PtInGa [F-43m, No. 216]
functional: DFT-r2SCAN
K0: 117 GPa

Cu3GaTe2I2 [P-4m2]
functional: DFT-r2SCAN
K0: 48 GPa

Cd2SeS [P3m1, No. 156]
functional: DFT-r2SCAN
K0: 55 GPa

HgZn3Sb8 [P21]
functional: r2SCAN+rVV10
K0: 46 GPa

In7As5S3 [Cm, No. 8]
functional: r2SCAN+rVV10
K0: 46 GPa

BaNbO3 [R-3m, No. 166]
functional: r2SCAN+rVV10
K0: 114 GPa

LaMnB4 [Cmmm]
functional: DFT-r2SCAN
K0: 153 GPa

RbAgH3 [I4/mmm, No. 139]
functional: r2SCAN+rVV10
K0: 19 GPa

CoNi3Be5 [Cmmm]
functional: DFT-r2SCAN
K0: 193 GPa

Re4FeOs3 [P-6m2, No. 187]
functional: DFT-r2SCAN
K0: 368 GPa

TiGe3O8 [Cmmm, No. 65]
functional: DFT-r2SCAN
K0: 247 GPa

Nb2CN [R-3m, No. 166]
functional: DFT-r2SCAN
K0: 305 GPa

IrGeAs [Pmn21]
functional: r2SCAN+rVV10
K0: 173 GPa

BiAsO4 [P21/c]
functional: r2SCAN+rVV10
K0: 100 GPa

ZnMnIn4O8 [F-43m, No. 216]
functional: r2SCAN+U
K0: 153 GPa

MnAu3 [Pm-3m]
functional: DFT-r2SCAN
K0: 137 GPa

CdSbP [P4122]
functional: DFT-r2SCAN
K0: 42 GPa

Mg5Al6O14 [P-1]
functional: DFT-r2SCAN
K0: 189 GPa

Ba3Nb6Si4O26 [P31m, No. 157]
functional: DFT-r2SCAN
K0: 93 GPa

Ca2AgNi2V3O12 [I4_1/acd, No. 142]
functional: r2SCAN+U
K0: 116 GPa

MoRe [P42/mmc]
functional: DFT-r2SCAN
K0: 326 GPa

YBi5Ti3MoO18 [P1, No. 1]
functional: DFT-r2SCAN
K0: 82 GPa

iron orthoniobate [C2/m, No. 12]
functional: r2SCAN+U
K0: 177 GPa

Ag4MoO5 [I-4, No. 82]
functional: r2SCAN+U
K0: 37 GPa